First-principles data

Crystal	Symmetry	System	Method	Remark	Result
Ru(EtCp)2 adsorbed on bare β-Mo2N(001)	-	coverage 0.69 per nm², intact	rev-vdW-DF2	partly dissociated, with a bond stretched by over 18%; the surface is metastable, as it has a lower form	shortest bond from adsorbate Ru to surface Mo 2.36 Å
diffusion of the interstitial N along the coincidence interface of Al3Sc(111) with two sheets of graphene	-	matched at 3:16 surface cells, rotated by 30°, graphene strained by 1.8% and 1.8%	rev-vdW-DF2	the same calculation in r2SCAN missed its lab check; an idealized interface	diffusion barrier along [10-1] 0.81 eV; diffusion barrier along [-12-1] 0.81 eV; lowest-direction migration energy relative to bulk -0.15 eV; migration barrier in the easiest direction minus the bulk's, plus the segregation energy -0.76 eV
TiSi2	Fddd	added P atom, having taken the site of one Si, which it pushed off, with a the shortest axis and c the longest	PBEsol	not checked against measurements; a lower pair with a displaced host atom isn't counted; a host atom left its site as it relaxed; probably only metastable against splitting into two defects	defect formation energy relative to the lowest-energy P site at the Ti-rich limit where a native defect becomes spontaneous 3.51 eV; defect formation energy relative to the lowest-energy P site at the Si-rich limit where a native defect becomes spontaneous 1.75 eV; formation energy above that of the most favorable P site, for chemical potentials at the middle of their allowed range 2.63 eV
hydroxylated α-Al2O3(0001), with 15.3 bridging OH per nm²	-	band of the antisymmetric C-H stretch of CH3 bonded to C (4 modes per cell) at the reacting site after the step Ru(dmbd)(CO)3 → Ru(dmbd)(CO)2* + CO (dmbd = 2,3-dimethylbutadiene), 1.4 nm² cell	r²SCAN+rVV10	such values missed their lab check in r2SCAN+rVV10; the product may have lower forms	lowest harmonic frequency in the band 3085 1/cm; harmonic vibrational frequency of the band's highest mode 3123 1/cm
silicon-doped cubic BN (space group F-43m), 3.12% B-site substitution, 2.7×10²¹ cm⁻³	-	periodic array of neutral dopants, at the undoped r2SCAN lattice, no spin-orbit coupling	LAK on r²SCAN geometries	the same calculation in HSE06 missed its lab check	Fermi energy E_F above the valence-band maximum (VBM) 6.015 eV; electron conductivity effective mass 0.455 m0; bare plasma energy 2.84 eV
AlN	-	Re_Al, charge -1, spin 5/2, about C3v symmetry, nucleus: Al with 4 N at 1.89 Å, 5.14 Å from the atom with the most spin	PBEsol on HSE06 geometries	the isotropic part lacks core polarization	²⁷Al Fermi contact coupling A_iso 2.97 MHz; ²⁷Al dipolar hyperfine coupling b (A_∥ = a_iso + 2b) 0.29 MHz
Al(C2H5)Cl2(ads) → AlCl2(ads) + C2H5(ads) on Al/Cu-terminated θ CuAl2(101)	-	-	harmonic transition-state theory on rev-vdW-DF2	this method missed its lab check on barriers	log10 k_fwd (s⁻¹) at 200 °C 4.3; log10 k_fwd (s⁻¹) at 300 °C 5.7; log10 k_fwd (s⁻¹) at 400 °C 6.8; log10 of the reverse rate coefficient in s⁻¹ per surface site at 300 °C, for unit coverages of the reacting species 7.0; log10 γ at 300 °C, γ = reaction probability per gas-surface collision 0.0
all-amorphous Al2O3-on-InGaZnO4 stack	-	In atom (bonded to 5 O at 2.11 to 2.41 Å and 1 Cl at 2.58 Å; bonded to the added Cl; 0.4 Å into the amorphous Al2O3 from the interface) at an O vacancy with added Cl (charge +1; 2.1 Å into the amorphous Al2O3 from the interface) in a stack	HSE06 ΔSCF	atoms' shifts narrowly missed their lab check; one small model of the interface; includes a wider rearrangement of the stack; the band offset between the layers probably has the wrong sign	In 3d XPS peak shift toward higher binding energy from the average position inside the amorphous InGaZnO4 before the defect is introduced 0.87 eV
CH3I surface species on NiSi(010) with Ni and Si in the outermost layer (axis lengths b < a < c)	-	-	rev-vdW-DF2	-	shortest I–Ni bond length between adsorbate and surface 2.64 Å; intramolecular C–H bond length of the adsorbed species 1.09 Å; intramolecular C–I bond length of the adsorbed species 2.19 Å
one Fe atom on free-standing monolayer 1H-MoSe2 with a vacancy of one Mo and three of its Se neighbours (cut from the upper face)	-	at the transition state for passing through	r²SCAN+rVV10	-	z coordinate relative to the sheet's mid-plane 0.05 Å; q_Bader(Fe) 0.58 e; Hirshfeld spin moment of Fe 2.87 μB; total magnetization 2 μB; shortest Fe–Se interatomic distance 2.35 Å; shortest Fe–Mo interatomic distance 2.68 Å
free-standing (010) slab of antipolar orthorhombic (Pbca) HfO2 with 6 cation layers	-	indexed on a 10.0 × 5.2 × 5.0 Å cell, with 2 HF taken up on each face per 50 Å² cell	r²SCAN+rVV10	not checked against measurements; sensitive to the arrangement of H	magnitude of the vacuum potential step across the slab 0.01 eV
clean Al(111)	-	ordered monolayer of the carboxylic acid C11H5F17O2 (R-COOH → RCOO* + ½ H2, R = 1H,1H,2H,2H-perfluorodecyl), 2.42 molecules per nm², 1 per cell	optB88-vdW on rev-vdW-DF2 geometries	not checked against measurements; a thicker slab binds a little more weakly	monolayer formation energy per molecule from the uncoated substrate and the vapor (negative values favorable) -2.90 eV
monoclinic Ga2O3	-	vanadium replacing gallium, on the Ga site with 6 O neighbours at a mean 2.00 Å, net spin 1 μB at charge +1 and 2 μB at charge 0	HISS	such values missed their lab check	vertical emission energy for radiative capture of an electron by the defect in charge state +1 1.72 eV; vertical photoionization energy for electron emission from charge state 0 3.95 eV
In-Ga-O in the amorphous phase (In:Ga at. ratio 1:5)	-	O atom (neighbours Ga at 1.79 Å (which has 4 O), Ga at 1.84 Å (4 O), Ga at 1.95 Å (6 O); 3.03 Å from the defect) at an O vacancy holding one H (charge +1; as H on metal; the missing O was bonded to 4 Ga; nearest metals Ga at 1.9 Å, Ga at 2.1 Å, Ga at 2.5 Å, Ga at 2.7 Å and Ga at 3.0 Å)	r²SCAN ΔSCF	not checked against measurements; a learned potential made the glass; the structure isn't a minimum in HSE06; includes a lasting rearrangement of the glass; without the cell's charged background, about 0.2 eV higher per unit of positive charge	O 1s core-level binding energy shift relative to the O average in the defect-free film -0.03 eV
vapor-phase ligand metathesis of RhHCl2 with SiH4 giving RhH2Cl and SiH3Cl	-	-	PBE0-D3(BJ)//ωB97X-D3(BJ)	not checked against measurements	enthalpic barrier at 298 K from infinitely separated reactants along the triplet reaction path 50.4 kJ/mol
reaction MoO2(acac)2* → MoO(acac)2* + O* on Mo(110) precovered with 9.1 O per nm²	-	1.75 nm² cell, acac: acetylacetonate	r²SCAN+rVV10//rev-vdW-DF2	the same calculation in rev-vdW-DF2 missed its lab check on clean surfaces' barriers; the saddle is mainly another motion than the bond's breaking; it binds differently on the clean surface	transition-state energy relative to that on the clean surface, both referenced to the gas phase 1.16 eV